Computed values

Q: What does r2SCAN give for Nb3W2Mo4 (P-3m1)?
A: The shear modulus of elasticity is 107 GPa and the modulus of elasticity in tension is 280 GPa.

Q: What does r2SCAN give for PtAlGe (F-43m)?
A: The shear modulus of elasticity is 31 GPa and the modulus of elasticity in tension is 87 GPa.

Q: What does r2SCAN give for Ti3SnO8 (P2/m)?
A: The shear modulus of elasticity is 109 GPa and the modulus of elasticity in tension is 280 GPa.

Q: What does r2SCAN+D4 give for MoTe6O6F30 (P-1)?
A: The shear modulus of elasticity is 10 GPa and the modulus of elasticity in tension is 24 GPa.

Q: What does r2SCAN+rVV10 give for Sr2Cd2Bi3 (C2/m)?
A: The shear modulus of elasticity is 20 GPa and the modulus of elasticity in tension is 50 GPa.

Task: estimate the r2SCAN result for Lu2Fe2P2N (C2/m).
Answer: shear modulus of elasticity 62 GPa and modulus of elasticity in tension 158 GPa

Task: estimate the PBEsol result for LaGa2 (P6/mmm).
Answer: shear modulus of elasticity 57 GPa and modulus of elasticity in tension 136 GPa

Task: estimate the r2SCAN+D4 result for SmTe3 (Cmcm).
Answer: shear modulus of elasticity 24 GPa and modulus of elasticity in tension 60 GPa

Q: What does r2SCAN give for TlTiSbO6 (P312)?
A: The shear modulus of elasticity is 58 GPa and the modulus of elasticity in tension is 153 GPa.

Task: estimate the r2SCAN result for LaIn2 (Imma).
Answer: shear modulus of elasticity 33 GPa and modulus of elasticity in tension 82 GPa

Q: What does r2SCAN+rVV10 give for Y2OsC2 (Pnma)?
A: The shear modulus of elasticity is 82 GPa and the modulus of elasticity in tension is 206 GPa.

Task: estimate the r2SCAN+rVV10 result for IrCd7Zn8Sn16Sb32 (P-4).
Answer: shear modulus of elasticity 18 GPa and modulus of elasticity in tension 48 GPa